DFT results

- Li8SnO6 (P63cm): PET-OMat-S (machine-learned potential) arithmetic mean of the Voigt and Reuss shear moduli 41.89 GPa, Hill-averaged Young's modulus 104.8 GPa, second-order elastic constant C$_{11}$ 121.5 GPa, second-order elastic constant C$_{12}$ 51.68 GPa, second-order elastic constant C$_{13}$ 41.43 GPa, second-order elastic constant C$_{33}$ 118.2 GPa